First-principles data

Compound & Case & Theory & Remark & Shortest distance from F to N [Å] & Mean change in the bond vectors far from the dopants [Å] \\
\hline
unsupported 6-cation-layer HfO₂ (-111) slab cleaved from the monoclinic P21/c phase & bare, doped with 1 N for O and 1 F for O per 44 Å² cell, dopants in the second cation layer & r2SCAN+rVV10 & not checked against measurements & 2.52 & 0.00 \\